First-principles data

According to ωB97M-V/C-PCM//B3LYP-D4, the wet-etch step in which H2O2 cleaves the Al-N bond of AlCl2(H2O)-NHAl(OH)2(H2O), a cluster representing AlN, in water without breaking its own O-O bond (1 M etchant, 3 extra explicit solvent waters, competing path to the lowest found, bond from metal to incoming group forms first) (remark: this method missed its lab check; the metal has fewer neighbors than in many solids, so may react far more easily than its film; the metal may hold too few waters; ωB97M-V's barriers on metals are below measured ones; forms with a further bridge, which can be much lower, were left out) has a Gibbs energy of activation at 25 °C taken as the largest increase from the reactants or any preceding minimum of 86.2 kJ mol⁻¹.
According to ωB97M-V/C-PCM//B3LYP-D4, the breaking of the Si-O bond in a cluster model of SiO2, Si(OH)F2-OSiH3, on reaction with OH⁻ in the aqueous phase (no further explicit waters, etchant at 1 mol/L, associative path) (remark: this method missed its lab check; with so few waters the barrier may be far off) has a Gibbs energy of activation at 25 °C taken as the largest increase from the reactants or any preceding minimum of 66.9 kJ mol⁻¹ and a log10 of the per-bond transition state theory rate in s⁻¹ at 25 °C in 1 M etchant of 1.1.
At the PBE0-D3(BJ)/SMD//B3LYP-D4 level, the breaking of the W-O bond in a cluster model of WO3, WO2(OH)-OWO2OH, on reaction with HF2⁻ in the aqueous phase (6 additional explicit H₂O, etchant at 1 mol L⁻¹, path starting with binding of the new group at the metal center) (remark: this method missed its lab check; the metal has fewer neighbors than in many solids, so may react far more easily than its film; the metal may hold too few waters; ωB97M-V's barriers on metals are below measured ones; forms with a further bridge, which can be much lower, were left out) shows a Gibbs energy of activation at 25 °C taken as the largest increase from the reactants or any preceding minimum of 56.4 kJ mol⁻¹ and a log10 of the per-bond transition state theory rate in s⁻¹ at 25 °C in 1 M etchant of 2.9.
According to r2SCAN-D4/SMD//B3LYP-D4, the aqueous cleavage of the Si-O bond of Si(OH)3-OB(OH)3⁻ (a cluster model of borosilicate glass) by H3PO4 with H3O⁺ (associative route in 1 M pre-associated etchant with 3 extra explicit solvent waters, an alternative to the lowest-lying route located) (remark: this method missed its lab check) has a Gibbs energy of activation at 25 °C taken as the largest increase from the reactants or any preceding minimum of 58.6 kJ mol⁻¹.
At the LC-ωPBE-D3(BJ)/SMD//B3LYP-D4 level, aqueous-phase scission of the silicon–germanium bond in Si(OH)3-Ge(SiH3)3 (a molecular model for SiGe) by HF (3 added explicit waters, c(etchant) = 1 mol/L, along the associative path) (remark: this method missed its lab check; ωB97M-V's barriers for Ge and SiGe are far above those from measured etch rates) shows a Gibbs energy of activation at 25 °C taken as the largest increase from the reactants or any preceding minimum of 57.9 kJ mol⁻¹ and a log10 of the per-bond transition state theory rate in s⁻¹ at 25 °C in 1 M etchant of 2.7.
According to ωB97M-V/C-PCM//B3LYP-D4, the aqueous cleavage of the Ge-H bond of Ge(SiH3)3-H (a cluster model of SiGe) by F⁻ with NH4⁺ (3 further explicit waters, etchant at 1 mol/L, its parts already together, direct path with no adduct) (remark: this method missed its lab check; ωB97M-V's barriers for Ge and SiGe are far above those from measured etch rates) has a Gibbs energy of activation at 25 °C taken as the largest increase from the reactants or any preceding minimum of 157.6 kJ mol⁻¹ and a log10(k_Eyring/s⁻¹) per bond at 25 °C with 1 mol/L pre-associated etchant of -14.8.
According to ωB97M-V/C-PCM//B3LYP-D4, the aqueous cleavage of the Si-H bond of Si-H on the dimer of a nine-atom cage cut from Si(100) and capped with H (a cluster model of silicon) by water (helped by NH3) (explicit solvation by 3 further H2O, 1 mol dm⁻³ etchant, associative mechanism as an alternative to the lowest route found) (remark: this method missed its lab check) has a Gibbs energy of activation at 25 °C taken as the largest increase from the reactants or any preceding minimum of 118.7 kJ mol⁻¹.
According to PBE0-D3(BJ)/SMD//B3LYP-D4, the aqueous Ge–Si oxidation reaction between H2O2 and the GeH2(SiH3)–SiH3 molecular cluster model of SiGe (stepwise oxidation mechanism, 2 additional explicit waters, etchant concentration 1 mol/L) (remark: this method missed its lab check; ωB97M-V's barriers for Ge and SiGe are far above those from measured etch rates) has a Gibbs energy of activation at 25 °C taken as the largest increase from the reactants or any preceding minimum of 125.9 kJ mol⁻¹ and a log10 of the per-bond transition state theory rate in s⁻¹ at 25 °C in 1 M etchant of -9.3.